| Compound | Symmetry | Case | Theory | Remark | Result |
|---|---|---|---|---|---|
| amorphous In-Ga mixed oxide with a molar In-to-Ga ratio of 1:1 | - | Ga atom (bonded to 5 O; 3.86 Å from the defect) at an O vacancy (charge +2; the missing O was bonded to 4 In; nearest metals In at 2.1 Å, In at 2.2 Å, In at 2.5 Å, In at 2.7 Å and Ga at 3.7 Å) | r2SCAN | such values missed their lab check; a learned potential made the glass | ⁷¹Ga quadrupolar coupling constant C_Q -13.1 MHz; asymmetry η_Q of the quadrupole coupling tensor 0.58 |
| WF6 adsorbed on fluorinated α-Al2O3(0001), with 15.3 bridging F per nm² | - | coverage 0.73 per nm², intact | HSE06-D3//r2SCAN+rVV10 | not checked against measurements | ΔE_ads (negative means binding) -0.35 eV |
| polar orthorhombic ZrO2 whose cation sites are 6.25% Y and 3.12% Ge, with 1.56% of the O sites vacant to compensate | - | 0 GPa, one Zr29Y2GeO63 quasirandom supercell, lowest of the unconstrained ferroelectric switching paths found, 32 formula units | HSE06 on r2SCAN+rVV10 geometries | - | computed electronic band gap (at the transition state) 5.24 eV |
| gaseous GeMe3(OMe) | - | name: methoxytrimethylgermane | ωB97M-V//ωB97X-D3(BJ) | not checked against measurements | vertical ionization energy 9.39 eV; adiabatic ionisation potential (AIP) 8.87 eV |
| orthorhombic titanium disilicide | Fddd, #70 | Pd substitutional on Si, element-rich limits at μ_i = μ_i(pure element) or where a vacancy formation energy reaches zero, other compounds neglected | r2SCAN | not checked against measurements | solution energy of Pd under Ti-rich conditions, relative to bulk Pd 0.36 eV; solution energy of Pd under Si-rich conditions, relative to bulk Pd 1.15 eV |
| gaseous AsH2Cl⁻ | - | doublet, anion of: chloroarsine | ωB97X-D3(BJ) | - | ω_1 (harmonic, 6 modes in ascending order) 145 1/cm; ω_2 (harmonic, 6 modes in ascending order) 297 1/cm; ω_3 (harmonic, 6 modes in ascending order) 360 1/cm; ω_4 (harmonic, 6 modes in ascending order) 1008 1/cm; ω_5 (harmonic, 6 modes in ascending order) 2227 1/cm; ω_6 (harmonic, 6 modes in ascending order) 2235 1/cm |
| the coincidence interface of Ru(0001) with Ti(0001) | - | matched at 16:13 surface cells, rotated by 13.9°, Ti strained by 2.2% and 2.2% | r2SCAN+rVV10 | the same calculation in r2SCAN missed its lab check; an idealized interface | work of adhesion, W_ad 5.59 J m⁻² |
| 5-atom Ta cluster on the bare, p(2×2)-reconstructed Si(100) surface with buckled dimers | - | unreacted with the surface | r2SCAN+rVV10 | this method missed its lab check; an atom lies within the surface; a larger cell may hold a lower, longer shape; rests on an intact structure that is metastable against reacting with the surface; the flat form isn't level | energy of the heaped or upright form less the flat-lying form -0.23 eV |